| formula | space group | case | functional | minimum optical phonon frequency ω_min at the Γ point (imaginary modes negative) [cm^-1] |
|---|---|---|---|---|
| Cu2GeTe3 | Imm2 | - | PBEsol | 46.13 |
| CsBaBr3 | Pnma | on the lattice of CsPbBr3 | PET-OMat-S (machine-learned potential) | 15.09 |